Simulation summary

stannite Cu2CdSiTe4 (I-42m, No. 121)
functional: r2SCAN
total magnetic moment per atom: 0.0 μB/atom